DFT results

1. a-In-Ga-O (cation ratio In:Ga = 2:1), O atom (bonded to 3 In and 1 Ga; 3.78 Å from the defect) at an O vacancy holding two H (charge 0; as two H on metals; the missing O was bonded to 1 In and 2 Ga; nearest metals Ga at 2.0 Å, Ga at 2.1 Å, In at 2.4 Å, In at 2.9 Å and Ga at 3.6 Å): HSE06 on r²SCAN geometries (remark: such values missed their lab check; a learned potential made the glass) oxygen-17 quadrupolar coupling C_Q -2.93 MHz
2. In-Ga-Zn oxide (amorphous, 3:2:1 metal atomic ratio), O atom (bonded to 1 In and 2 Ga; to 2 In and 2 Ga without the defect; 2.53 Å from the defect) at interstitial H (charge -1; as H on metal; nearest metals In at 1.8 Å, In at 1.9 Å, Ga at 2.9 Å, Ga at 3.0 Å and Ga at 3.1 Å): LAK on r²SCAN geometries (remark: such values missed their lab check; a learned potential made the glass; usually not the lowest form at this charge; includes a lasting rearrangement of the glass) oxygen-17 quadrupolar coupling C_Q 4.28 MHz
3. In-Ga-Zn oxide (amorphous, 10:1:1 metal atomic ratio), O atom (bonded to 3 In and 1 Ga; 2.95 Å from the defect) at an O vacancy (charge +2; the missing O was bonded to 3 In and 1 Ga; nearest metals Ga at 2.2 Å, In at 2.3 Å, In at 2.8 Å and Ga at 3.9 Å): r2SCAN meta-GGA (remark: such values missed their lab check; a learned potential made the glass; includes a lasting rearrangement of the glass) oxygen-17 quadrupolar coupling C_Q -2.04 MHz, EFG tensor asymmetry 0.59
4. amorphous In2O3 (a-In2O3), O atom (bonded to 4 In at 2.09 to 2.39 Å), defect-free, quenched sample 6: HSE06 on r²SCAN geometries (remark: such values missed their lab check; a learned potential made the glass) oxygen-17 quadrupolar coupling C_Q 2.79 MHz
5. a-In-Zn-O (cation ratio In:Zn = 1:2), O atom (bonded to 1 In and 3 Zn; 2.89 Å from the defect) at an O vacancy holding one H (charge +1; as H on metal; the missing O was bonded to 4 Zn; nearest metals Zn at 1.9 Å, Zn at 1.9 Å, Zn at 2.0 Å, Zn at 2.5 Å and Zn at 3.5 Å): LAK on r²SCAN geometries (remark: such values missed their lab check; a learned potential made the glass) oxygen-17 quadrupolar coupling C_Q 1.87 MHz
6. In-Ga-Zn oxide (amorphous, 1:1:2 metal atomic ratio), O atom (bonded to 3 In and 1 Zn; 3.12 Å from the defect) at an O vacancy holding two H (charge +2; as one H on metal and a hydroxyl; the missing O was bonded to 1 Ga and 2 Zn; nearest metals Ga at 1.9 Å, Zn at 2.0 Å, Zn at 2.5 Å, Ga at 3.3 Å and Zn at 3.4 Å): LAK on r²SCAN geometries (remark: such values missed their lab check; a learned potential made the glass) oxygen-17 quadrupolar coupling C_Q 2.57 MHz
7. In-Ga-Zn oxide (amorphous, 1:2:1 metal atomic ratio), O atom (bonded to 2 In and 2 Ga at 1.83 to 2.59 Å), defect-free, quenched sample 5: HSE06 on r²SCAN geometries (remark: such values missed their lab check; a learned potential made the glass) oxygen-17 quadrupolar coupling C_Q 3.44 MHz
8. a-In-Ga-O (cation ratio In:Ga = 1:5), O atom (bonded to 1 In and 3 Ga; 3.63 Å from the defect) at interstitial H (charge -1; as a hydroxyl; nearest metals Ga at 2.3 Å, Ga at 2.6 Å, In at 2.7 Å, Ga at 2.8 Å and Ga at 3.1 Å): r2SCAN meta-GGA (remark: such values missed their lab check; a learned potential made the glass; metals trap two of the electrons, and in HSE06 such forms are almost never as stable as charge +1) oxygen-17 quadrupolar coupling C_Q 3.14 MHz, EFG tensor asymmetry 0.19
9. a-Ga-Zn-O (cation ratio Ga:Zn = 1:5), O atom (bonded to 4 Zn; 3.16 Å from the defect) at an O vacancy holding two H (charge +2; as one H on metal and a hydroxyl; the missing O was bonded to 1 Ga and 3 Zn; nearest metals Ga at 1.8 Å, Zn at 1.9 Å, Zn at 2.5 Å, Ga at 3.2 Å and Zn at 3.2 Å): LAK on r²SCAN geometries (remark: such values missed their lab check; a learned potential made the glass) oxygen-17 quadrupolar coupling C_Q 1.90 MHz
10. In-Ga-Zn oxide (amorphous, 4:1:1 metal atomic ratio), O atom (bonded to 2 In, 1 Ga and 1 Zn at 1.91 to 2.21 Å), defect-free, quenched sample 5: r2SCAN meta-GGA (remark: such values missed their lab check; a learned potential made the glass) oxygen-17 quadrupolar coupling C_Q -0.84 MHz, EFG tensor asymmetry 0.32
11. a-In-Zn-O (cation ratio In:Zn = 2:1), O atom (bonded to 2 In and 1 Zn; 3.24 Å from the defect) at two interstitial H from a split H2 (charge 0; as one H on metal and a hydroxyl; the metals nearest to either H are Zn at 1.8 Å, In at 2.0 Å, Zn at 2.5 Å, In at 2.6 Å and In at 2.6 Å): LAK on r²SCAN geometries (remark: such values missed their lab check; a learned potential made the glass) oxygen-17 quadrupolar coupling C_Q 4.43 MHz
12. In-Ga-Zn oxide (amorphous, 1:3:2 metal atomic ratio), O atom (bonded to 2 In and 2 Ga; to 2 In and 1 Ga without the defect; 3.13 Å from the defect) at interstitial H (charge +1; as a hydroxyl; nearest metals Zn at 2.3 Å, In at 2.6 Å, Ga at 2.8 Å, Zn at 2.9 Å and Ga at 2.9 Å): HSE06 on r²SCAN geometries (remark: such values missed their lab check; a learned potential made the glass; includes a lasting rearrangement of the glass) oxygen-17 quadrupolar coupling C_Q 2.22 MHz